First-principles data

The (110) surface of La6ZnSnN2 [Fm-3m] was studied in r²SCAN, where its vacuum work function equals 2.18 eV.

LiNS25Ta4Ti9 [P3, #143] was studied in r²SCAN, where its total magnetic moment per atom equals 0.00 μB/atom.

Within HSE06, CuMg4O5 [Pnnm, #58] is found to have a calculated Eg^dir of 3.67 eV, a density of 4.27 g cm⁻³ and an energy relative to competing phases of 28 meV atom⁻¹.

Within r²SCAN+rVV10, Ho3Li4ScTe8 [P3m1, #156] is found to have a density of 5.51 g cm⁻³ and an energy relative to competing phases of 38 meV atom⁻¹.

Within HSE06, alpha-tin tungstate is found to have a calculated Eg^dir of 1.99 eV and a calculated band gap with SOC of 1.89 eV. As measured, it has a band gap of 1.7 eV (α, orthorhombic). As measured, SnWO4 (β, P213) has an optical gap of 2.91 eV (powder, microcubes).

Within r²SCAN, Al2CoO6V [R3, #146] is found to have a shear modulus of elasticity of 112 GPa and a Young's modulus of 288 GPa.

The (20-25) surface plane of CoFe3Sc2 [R-3m, #166] was studied in r²SCAN, where its vacuum work function equals 3.49 eV.

Within r²SCAN, NiCu4Ge [P4/nmm] (remark: the magnetic order is undecided) is found to have a maximum local magnetic moment of 0.27 μB, a Js of 0.00 T, an absolute spin polarisation at the Fermi level of 0.00 % and a ferromagnetic stabilization energy relative to the lowest competing magnetic order of 0.0 meV per magnetic atom.